Simulation summary

| Compound | Space group | System | Theory | Result |
|---|---|---|---|---|
| VFeC | #156 | +1.6% [0001] uniaxial strain, lateral dimensions fixed | MACE-MPA-0 (machine-learned potential) | E_strain 2.244 meV/atom; uniaxial stress (tension positive) 4.534 GPa |
| PbSnSTe | C2/m | +1% uniaxial strain along [010], other dimensions held | DFT-LDA | E_strain 0.815 meV/atom; uniaxial stress (tension positive) 0.949 GPa |
| GeSi3O8 | C2/m | +2% biaxial strain in the (100) plane, other dimensions held | PET-OMAD-S (machine-learned potential) | E_strain 13.93 meV/atom; average in-plane stress (tensile positive) 12.99 GPa |
| Fe₁₅Co | #221 | +1% strain applied along the [001] axis | MEAM (force field) | E_strain 0.448 meV/atom; uniaxial stress (tension positive) 1.214 GPa |